Computed values

[PBEsol] InSc5N6 (Cm): theoretical smallest direct gap = 1.813 eV
[PBE] ZrSSe, nanosheet: theoretical smallest direct gap = 1.243 eV